Simulation summary

Formula; Symmetry; Method; Remark; Energy of mixing from OsSi and RuSi in the Pm-3m structure [meV/atom]
RuOsSi2; P4/mmm; GGA-PBE; doubtful: it includes the strain energy of another functional's geometry; 2.115